Crystal	Symmetry	System	Method	Remark	Result
PdNiSn4	P4/mmm	at 4 GPa	r2SCAN+rVV10	-	average DOS within approximately ±0.2 eV of the Fermi level 0.365 states/eV per atom
MgZnGeSiP4	#82	-	r2SCAN+D3(BJ)-ATM	-	V/N 20.2 A^3/atom
Ta2Mo2CN	#164	-	DFT-r2SCAN	-	average DOS within approximately ±0.2 eV of the Fermi level 0.546 states/eV per atom; polarization-averaged intraband plasma energy 4.868 eV; intraband plasma energy for polarisation parallel to the basal plane 5.052 eV; unscreened plasma frequency along c 4.479 eV; directionally averaged resistivity–mean free path product 10.23 10⁻¹⁶ Ω m²; product of resistivity and electron mean free path in the ab plane 9.350 10⁻¹⁶ Ω m²
Pt8NiPd	#83	biaxially strained by -0.8% in the (001) plane	CHGNet 0.3.0 (machine-learned potential)	-	energy difference ΔE with respect to the unstrained lattice 0.671 meV per atom; mean in-plane stress σ∥ (positive = tensile) -0.802 GPa
LaYAuPd	#216	keeping the LaYIrPd lattice	rVV10	-	average DOS within approximately ±0.2 eV of the Fermi level 0.828 states/eV per atom; average vF 4.420 10⁵ m/s
Pd4Al7In	#215	-	TPSS	doubtful: it includes the strain energy of another functional's geometry	formation energy per atom -0.47 eV per atom
TlNbOBr4	#5	[010], [100] shear strain component = +3.6%	rVV10	-	computed band gap 1.01 eV
Ba2TaNbO6	#225	-	rMS-RPBEl	-	V/N 14.0 A^3/atom